Computed values

## amorphous In-Ga oxide (In:Ga = 1:5), O atom (bonded to 3 Ga; to 2 Ga without the defect; 3.55 Å from the defect) at an O vacancy (charge +2; the missing O was bonded to 3 Ga; nearest metals Ga at 1.4 Å, Ga at 2.2 Å, Ga at 2.4 Å, Ga at 3.4 Å and Ga at 3.5 Å)
LAK on r2SCAN geometries results
remark: such values missed their lab check; a learned potential made the glass; the structure isn't a minimum in HSE06; includes a lasting rearrangement of the glass
oxygen-17 quadrupolar coupling C_Q: 4.62 MHz